Calculated properties

compound & symmetry & functional & result \\
\hline
Cs3PmU2S6 & C2/m & r2SCAN+rVV10 & first-neighbor distance r(U–S) 2.83 angstrom; first-neighbor distance r(Pm–S) 2.85 angstrom; first-neighbor distance r(Cs–S) 3.48 angstrom \\
HgPd$_{2}$PtO$_{6}$ & Cmmm, orthorhombic & DFT-r2SCAN & first-neighbor distance r(Pt–O) 1.97 angstrom; first-neighbor distance r(Pd–O) 2.00 angstrom; first-neighbor distance r(Hg–O) 2.35 angstrom \\
MgAuZn2 & I-4m2 & DFT-r2SCAN & first-neighbor distance r(Au–Zn) 2.79 angstrom; first-neighbor distance r(Mg–Au) 2.79 angstrom; first-neighbor distance r(Mg–Zn) 2.79 angstrom \\
cubic NdMgCu4 & F-43m & DFT-r2SCAN & nearest-neighbour Cu–Cu distance 2.53 angstrom; first-neighbor distance r(Mg–Cu) 3.01 angstrom; first-neighbor distance r(Nd–Cu) 3.02 angstrom \\
Cs$_{4}$PbGe$_{3}$Br$_{12}$ & Im-3m, cubic & r2SCAN+rVV10 & first-neighbor distance r(Ge–Br) 2.69 angstrom; first-neighbor distance r(Pb–Br) 2.90 angstrom; first-neighbor distance r(Cs–Br) 3.96 angstrom \\
K2GeTe5 & I4/mcm & r2SCAN+rVV10 & first-neighbor distance r(Ge–Te) 2.63 angstrom; nearest-neighbour Te–Te distance 3.02 angstrom; first-neighbor distance r(K–Te) 3.49 angstrom \\
MgRh$_{3}$Ga$_{2}$ & P6/mmm, hexagonal & DFT-r2SCAN & first-neighbor distance r(Rh–Ga) 2.47 angstrom; first-neighbor distance r(Mg–Ga) 3.17 angstrom \\
LaCuIn$_{6}$ & P4/mmm, tetragonal & DFT-r2SCAN & nearest-neighbour In–In distance 2.68 angstrom; first-neighbor distance r(Cu–In) 2.80 angstrom; first-neighbor distance r(La–In) 3.65 angstrom \\
LaCu$_{3}$Mn$_{4}$O$_{12}$ & Im-3, cubic & r2SCAN+U & first-neighbor distance r(Mn–O) 1.94 angstrom; first-neighbor distance r(Cu–O) 1.96 angstrom; first-neighbor distance r(La–O) 2.58 angstrom \\
YScRuPd & F-43m & DFT-r2SCAN & first-neighbor distance r(Sc–Ru) 2.89 angstrom; first-neighbor distance r(Y–Pd) 2.89 angstrom; first-neighbor distance r(Y–Ru) 2.89 angstrom \\
Sr$_{2}$RhIr$_{2}$ & Immm, orthorhombic & DFT-r2SCAN & nearest-neighbour Ir–Ir distance 2.44 angstrom; first-neighbor distance r(Rh–Ir) 2.67 angstrom; first-neighbor distance r(Sr–Rh) 3.10 angstrom \\
HfTiGe2O8 & I-4m2 & DFT-r2SCAN & first-neighbor distance r(Ge–O) 1.73 angstrom; first-neighbor distance r(Ti–O) 2.02 angstrom; first-neighbor distance r(Hf–O) 2.07 angstrom \\
LaNiZn & Pnma, orthorhombic & DFT-r2SCAN & first-neighbor distance r(Ni–Zn) 2.56 angstrom; first-neighbor distance r(La–Ni) 2.83 angstrom \\
Sr$_{2}$Cu$_{5}$Zn$_{5}$ & Pmmm, orthorhombic & DFT-r2SCAN & first-neighbor distance r(Cu–Zn) 2.53 angstrom; nearest-neighbour Zn–Zn distance 2.60 angstrom; first-neighbor distance r(Sr–Zn) 3.05 angstrom \\
Sr$_{2}$Zn$_{4}$AlSn$_{3}$ & P-4m2, tetragonal & DFT-r2SCAN & first-neighbor distance r(Zn–Sn) 2.64 angstrom; first-neighbor distance r(Zn–Al) 2.72 angstrom; first-neighbor distance r(Sr–Sn) 3.44 angstrom \\
C$_{12}$H$_{12}$BIN$_{2}$O$_{3}$ & P-1, triclinic & r2SCAN+rVV10 & nearest-neighbour C–C distance 1.39 angstrom; first-neighbor distance r(C–I) 2.11 angstrom \\
Ti4ZnSnN2 & P-6m2 & DFT-r2SCAN & first-neighbor distance r(Ti–N) 2.07 angstrom; first-neighbor distance r(Ti–Zn) 2.80 angstrom; first-neighbor distance r(Ti–Sn) 2.92 angstrom \\
Hf$_{2}$ON$_{2}$ & P1, triclinic & DFT-r2SCAN & first-neighbor distance r(Hf–N) 2.07 angstrom; first-neighbor distance r(Hf–O) 2.13 angstrom \\
Na3InBr6 & P-31c & r2SCAN+rVV10 & first-neighbor distance r(In–Br) 2.69 angstrom; first-neighbor distance r(Na–Br) 2.89 angstrom \\
SnBi$_{2}$Te & P4/nmm, tetragonal & r2SCAN+rVV10 & first-neighbor distance r(Sn–Te) 3.00 angstrom; nearest-neighbour Bi–Bi distance 3.09 angstrom \\
Ca3RhAs2 & Pnma & DFT-r2SCAN & first-neighbor distance r(Rh–As) 2.53 angstrom; first-neighbor distance r(Ca–Rh) 2.87 angstrom \\
V$_{2}$MnAl & Immm, orthorhombic & DFT-r2SCAN & first-neighbor distance r(V–Mn) 2.54 angstrom; first-neighbor distance r(Mn–Al) 2.60 angstrom \\
Y$_{3}$MgZn$_{8}$ & R3m, rhombohedral & DFT-r2SCAN & nearest-neighbour Zn–Zn distance 2.66 angstrom; first-neighbor distance r(Y–Zn) 3.09 angstrom; first-neighbor distance r(Mg–Zn) 3.10 angstrom \\
FrAcF$_{4}$ & P4/mmm, tetragonal & DFT-r2SCAN & first-neighbor distance r(Ac–F) 2.53 angstrom; first-neighbor distance r(Fr–F) 3.08 angstrom \\
C$_{5}$H$_{3}$NI$_{2}$ & Fmm2, orthorhombic & r2SCAN+rVV10 & first-neighbor distance r(C–H) 1.08 angstrom; first-neighbor distance r(C–N) 1.32 angstrom; first-neighbor distance r(C–I) 2.12 angstrom \\
Ba$_{4}$Zn$_{2}$Ga & R-3m, rhombohedral & DFT-r2SCAN & first-neighbor distance r(Ba–Ga) 3.44 angstrom; first-neighbor distance r(Ba–Zn) 3.45 angstrom \\
TiTa$_{2}$Ge$_{2}$ & P4/mbm, tetragonal & DFT-r2SCAN & nearest-neighbour Ge–Ge distance 2.55 angstrom; first-neighbor distance r(Ta–Ge) 2.60 angstrom; first-neighbor distance r(Ti–Ge) 2.63 angstrom \\
Ca$_{2}$HfWO$_{6}$ & P2$_{1}$/c, monoclinic & r2SCAN+U & first-neighbor distance r(W–O) 2.02 angstrom; first-neighbor distance r(Hf–O) 2.05 angstrom; first-neighbor distance r(Ca–O) 2.34 angstrom \\
Rb$_{2}$MgGeTe$_{4}$ & I-42m, tetragonal & r2SCAN+rVV10 & first-neighbor distance r(Ge–Te) 2.61 angstrom; first-neighbor distance r(Mg–Te) 2.83 angstrom; nearest-neighbour Rb–Rb distance 3.59 angstrom \\
CaIn$_{6}$Sn$_{5}$ & Immm, orthorhombic & DFT-r2SCAN & nearest-neighbour Sn–Sn distance 3.19 angstrom; nearest-neighbour In–In distance 3.25 angstrom; first-neighbor distance r(In–Sn) 3.27 angstrom; first-neighbor distance r(Ca–In) 3.42 angstrom \\
rhombohedral K3La3US8 & R-3m & r2SCAN+rVV10 & first-neighbor distance r(U–S) 2.73 angstrom; first-neighbor distance r(La–S) 2.89 angstrom; first-neighbor distance r(K–S) 3.22 angstrom \\
YZrCo$_{2}$Al & Imm2, orthorhombic & DFT-r2SCAN & nearest-neighbour Co–Co distance 2.26 angstrom; first-neighbor distance r(Co–Al) 2.56 angstrom; first-neighbor distance r(Y–Co) 2.76 angstrom; first-neighbor distance r(Zr–Co) 2.79 angstrom \\